DFT results

Within r²SCAN+D4, C3PN3 (R3m, No. 160) is found to have a formation energy of 0.7 eV per atom.
Within r2SCAN, SrLaCuPtO6 (R3, No. 146) is found to have a formation energy of -2.0 eV per atom.
Within r2SCAN, Co2Sb5Te (C2/m, No. 12) is found to have a formation energy of -0.1 eV per atom.
Within PBE, BaMgAu (P-62m, No. 189) is found to have a formation energy of -0.6 eV per atom.
Within PBE, MgGa4 (I4/m, No. 87) is found to have a formation energy of -0.1 eV per atom.
Ca3La4Cr2N8 (C2/m) was studied in r2SCAN, where its formation energy equals -1.2 eV per atom.
Within r2SCAN, RhCd (Pm-3m) is found to have a formation energy of -0.1 eV per atom.
Within r2SCAN, SrMo2O7 (P2/c, No. 13) is found to have a formation energy of -2.4 eV per atom.
Th6O3N3Te8 (Amm2) was studied in r²SCAN+rVV10, where its formation energy equals -2.0 eV per atom.
Within HSEsol, BaSrHfO4 (Pnma, No. 62) is found to have a formation energy of -3.3 eV per atom.
YNiAl5Si (R3m) was studied in PBE, where its formation energy equals -0.3 eV per atom.
MgIn2Te4 (magnesium indium telluride) (I-42m, No. 121) was studied in r²SCAN+rVV10, where its formation energy equals -0.6 eV per atom.
Zr2ZnGa7 (Imm2, No. 44) (spin-restricted) was studied in PBE, where its formation energy equals -0.4 eV per atom.
Within PBE, Ba2GeSe4 (P2_1/m, No. 11) is found to have a formation energy of -1.4 eV per atom.
Within r2SCAN, VW3C4 (R3m, No. 160) is found to have a formation energy of -0.2 eV per atom.
ZnScF5 (I4_1md, No. 109) was studied in PBE, where its formation energy equals -3.2 eV per atom.
Within r2SCAN, Cu2P2O7 (C2/m) is found to have a formation energy of -1.8 eV per atom.
Sr2SeI2 (P-3m1, No. 164) was studied in PBE, where its formation energy equals -1.9 eV per atom.
NaCa2Tl (Fm-3m, No. 225) was studied in r2SCAN, where its formation energy equals -0.3 eV per atom.
When MoO3 (Pnma) is measured, the formation enthalpy is -712 kJ/mol (298 K). Within r²SCAN+rVV10, MoO3 (molybdic anhydride) (Cm, No. 8) is found to have a formation energy of -2.0 eV per atom.
Within r²SCAN+U, Na2NiScO4 (P-1) is found to have a formation energy of -2.2 eV per atom.
Within r²SCAN+rVV10, HfSn2OF6 (P-1) is found to have a formation energy of -3.0 eV per atom.
NaGa2Bi2 (P6_3/mmc, No. 194) was studied in r2SCAN, where its formation energy equals -0.1 eV per atom.
LiDyPb (F-43m) was studied in r2SCAN, where its formation energy equals -0.5 eV per atom.
Rh5Ga2Ge (Pbam, No. 55) was studied in r2SCAN, where its formation energy equals -0.6 eV per atom.
Within r²SCAN+rVV10, CuSe2Cl (P21) is found to have a formation energy of -0.4 eV per atom.
Ho2V2O7 (Fd-3m, No. 227) was studied in r²SCAN+U, where its formation energy equals -3.2 eV per atom.
Within PBE, LiBaNbSe4 (I-4) is found to have a formation energy of -1.2 eV per atom.
Within PBE, Cs2CuMnS4 (Fddd, No. 70) is found to have a formation energy of -0.8 eV per atom.
Within r²SCAN+U+rVV10, Fe5O3Br9 (Cm, No. 8) is found to have a formation energy of -0.8 eV per atom.
Within HSE06+D3, BeGeF4 (C222_1, No. 20) is found to have a formation energy of -2.7 eV per atom.
Within PBEsol, KMnF4 (potassium tetrafluoromanganate(III)) (P2_1/c, No. 14) is found to have a formation energy of -2.6 eV per atom.